Calculated properties

## SiOCH, modeled as methylated amorphous SiO₂ with 2.8 Si-CH₃ and 1.4 OH per nm², reaction O-H* + MoCl5 → O-MoCl4* + HCl at a full inhibitor layer of bis(dimethylamino)dimethylsilane (bound by SiMe2(NMe2)2 + H* → SiC4H12N* + C2H7N; 0.7 per nm²), cell footprint 1.45 nm²
r²SCAN+rVV10 results
remark: its electronic state is in doubt; one patch of a glass that a learned potential made; the slab may have a lower form
Bader partial charge on the reacting O atom in the transition-state structure: -1.39 e
Bader partial charge on the reacting H atom in the transition-state structure: 0.48 e
Bader partial charge on the reacting Mo atom in the transition-state structure: 2.13 e
Bader partial charge on the reacting Cl atom in the transition-state structure: -0.46 e